When a surface Al atom (bonded to 3 O and F, and to F of the adsorbate; 3.2 Å below the adsorbate-free surface's top heavy atom) beside reacted F2 (split into 2 × F (on Al)) on amorphous Al2O3 with 7.2 F atoms/nm² (at a coverage of 0.90/nm²) is calculated with PBEsol ΔSCF on r2SCAN+rVV10 geometries (remark: its lab check passed, but had no case like this; one small patch, and a learned potential made the glass; the surface is metastable, as it has a lower form; its calibration, in a metal, may not carry over; other products may be lower), the core-level Al 2p3/2 binding energy (from the vacuum level of the adsorbate-free surface, calibrated to one measured line) is 81.73 eV.